Computed values

NiGaSnSiO6 [R3] was studied in LDA (remark: doubtful: it includes the strain energy of another functional's geometry), where its energy relative to the composition-weighted average of NiGaSi2O6 and NiGaSn2O6 in their R3 forms equals 60.15 meV atom⁻¹.